Simulation summary

Formula & Symmetry & System & Theory & Volume [A^3/atom] \\
\hline
TiMoN & P4/nmm & - & HISS & 11.5 \\
MoIrPt & I4mm & - & OFR2 & 14.8 \\
Al4PtNi & P2/m, #10 & - & r²SCAN-L & 14.1 \\
SrAlGaSe4 & Ama2, #40 & - & r2SCAN & 27.1 \\
YSc2In2N5 & I4/mmm, #139 & - & PBEsol & 12.4 \\
SiCl3 & R-3 & at 4 GPa & PET-OMAD-S+D3(BJ) (machine-learned potential) & 21.9 \\
La2Te3 & R-3c, #167 & - & r²SCAN+D3(BJ) & 41.0 \\
CdGeTeO6 & P312 & - & BEEF-vdW & 12.7 \\